First-principles data

Crystal  System  Method  Remark  Result
m-HfO2 (010) slab in vacuum (P21/c, 6 cation layers)  with 2 HCl taken up on each face per 26 Å² cell  HSE06 on r2SCAN+rVV10 geometries  not checked against measurements  surface energy (mean of both faces, relative to the crystal and free HCl at 0 K) -0.01 J m-2; relative energy ΔE taking the bulk m-phase (P21/c) and isolated HCl at 0 K as zero -2.5 meV per cation; E_ads per HCl on the clean slab (negative if exothermic) -1.184 eV
TiN(111) with a monolayer of O occupying the next N sites and an H:O ratio of 1:3 in that layer, versus amorphous SiO2 with 4.1 OH per nm²  initial uptake of tricarbonyl(trimethylenemethane)ruthenium after the inhibitor butylphosphonic acid (100 Pa; a layer with a one-molecule gap in each cell wherever it stays), precursor at 10 Pa  transition-state theory on optB88-vdW//r2SCAN+rVV10 (no better than guessing on published processes)  r2SCAN+rVV10 missed its lab check on sticking probabilities; first steps on ideal surfaces, not a film's selectivity; one patch of a glass that a learned potential made; the limits are for a further step that takes 1 s or no time; the reference surface relaxed to a lower form; the slab has a lower form; this approach missed its lab check on selectivity; uptake on SiO2 may be too high; uptake on oxidised TiN is rough  lower-bound log₁₀ uptake-rate ratio, oxidised TiN/SiO2, at 350 °C -0.2; upper limit of the common logarithm of the ratio of the uptake rate on oxidized TiN to that on SiO2 at 350 °C 1.7
a free-standing (112) film of 8 cation layers cut from tetragonal (P42/nmc) Hf0.5Zr0.5O2  indexed on a 3.6 × 3.6 × 5.2 Å cell, Hf and Zr in alternate planes, with 3 × (O added as a peroxide) on each face per 37 Å² cell  r2SCAN+rVV10  not checked against measurements; it may have no barrier to the lower form; only metastable  mean bond distance from O to its 3 nearest-neighbor cations at the surface where the vacuum level is higher 2.07 angstrom; average Bader charge of O bonded to 3 cations at the surface with the higher vacuum level -1.28 e; mean bond length of peroxide O bound to 1 cation (at the face with the higher vacuum level) 2.02 Å; mean Bader charge of peroxide O bound to 1 cation (at the face with the higher vacuum level) -0.55 e; mean bond length of peroxide O bound to 2 cations (at the face with the higher vacuum level) 2.20 Å; mean Bader charge of peroxide O bound to 2 cations (at the face with the higher vacuum level) -0.66 e
Cl segregated at the Σ9 (114)[1-10] symmetric tilt grain boundary in fcc Rh  one solute atom per 1.23 nm²  r2SCAN  only its sign was checked against measurements; the host has moments that may be an artifact; the fracture surfaces are metastable  change in Griffith work of interfacial separation per solute atom (Rice-Wang, negative if embrittling), solute at the energetically preferred site on either fracture surface -4.38 eV; work of separation with solute minus that without, per area (solute at the most stable site of either fracture surface) -0.57 J m-2
the gas-phase dissociation SiF3(OPh)⁺ → SiF2(OPh)⁺ + F  -  ωB97M-V//ωB97X-D3(BJ)  not checked against measurements  0 K dissociation energy 6.07 eV
an isolated pair of neutral K and Kr atoms  lowest electronic state found, spin-unrestricted  scalar-relativistic ωB97M-V  unlike r2SCAN's  Nα − Nβ at R = 1.1 Å 1
electron-impact ion-pair formation from gas-phase CHI giving CH⁺ and I⁻  -  CCSD(T)//ωB97X-D3(BJ)  not checked against measurements; a ground state's spin is unsure; spin-contaminated  thermodynamic threshold (T = 0 K) 10.28 eV
amorphous InGaZnO4 (cooled at 3 K/ps)  O atom (bonded to 1 Ga and 2 Zn; to 1 Ga and 3 Zn without the defect; 2.63 Å from the defect) at an O vacancy holding one H (charge -1; as H on metal; the missing O was bonded to 2 Ga and 2 Zn; nearest metals Zn at 1.3 Å, Zn at 1.6 Å, Ga at 2.3 Å, In at 2.8 Å and Ga at 3.2 Å)  HSE06 on r2SCAN geometries  such values missed their lab check; a learned potential made the glass; it may ionize in a larger cell; metals trap two of the electrons, and in HSE06 such forms are almost never as stable as charge +1  ¹⁷O QCC (C_Q) -3.37 MHz